Simulation summary

Ru (0001), bare, RuO4 adsorbed on a full inhibitor layer of aniline (bound by aniline → C6H6N* + ½ H2; 1.9 per nm²), less one molecule per cell,, 1.57 nm² cell | transition-state theory on rev-vdW-DF2//r2SCAN+rVV10 (remark: not checked against measurements; with estimated vibrations) | molecular desorption activation energy from the local Arrhenius slope at 250 °C 4.10 eV | log10(k_des/s⁻¹) for molecular desorption at 150 °C -31.1 | log10(k_des/s⁻¹) for molecular desorption at 250 °C -21.7 | log10(k_des/s⁻¹) for molecular desorption at 350 °C -15.4
methylated a-SiO2 (SiOCH model) with 2.8 Si-CH3 and 1.4 OH per nm², tetraisopropoxohafnium adsorbed, 1.45 nm² cell | transition-state theory on HSE06-D3(BJ)//r2SCAN+rVV10 (remark: not checked against measurements; one patch of a glass that a learned potential made; the slab may have a lower form) | molecular desorption activation energy from the local Arrhenius slope at 250 °C 1.35 eV | log10(k_des/s⁻¹) for molecular desorption at 150 °C 5.9 | log10(k_des/s⁻¹) for molecular desorption at 250 °C 9.0 | log10(k_des/s⁻¹) for molecular desorption at 350 °C 11.0 | log10(k_des/s⁻¹) for molecular desorption at 450 °C 12.5
Mo (110), bare, NH3 adsorbed, 1.12 nm² cell | transition-state theory on rev-vdW-DF2//r2SCAN+rVV10 (remark: this method missed its lab check on desorption) | molecular desorption activation energy from the local Arrhenius slope at 250 °C 1.00 eV | log10(k_des/s⁻¹) for molecular desorption at 150 °C 3.3 | log10(k_des/s⁻¹) for molecular desorption at 250 °C 5.6 | log10(k_des/s⁻¹) for molecular desorption at 350 °C 7.1 | log10(k_des/s⁻¹) for molecular desorption at 450 °C 8.2
Cu (111), bare, RuO4 adsorbed on a full inhibitor layer of 1,3-dimethylimidazol-2-ylidene (bound by IMe → C5H7N2* + ½ H2; 3.4 per nm²), 1.48 nm² cell | transition-state theory on optB88-vdW//r2SCAN+rVV10 (remark: not checked against measurements; the inhibitors move aside, over an unknown barrier; with estimated vibrations) | molecular desorption activation energy from the local Arrhenius slope at 250 °C 2.61 eV | log10(k_des/s⁻¹) for molecular desorption at 150 °C -14.1 | log10(k_des/s⁻¹) for molecular desorption at 250 °C -8.1 | log10(k_des/s⁻¹) for molecular desorption at 350 °C -4.1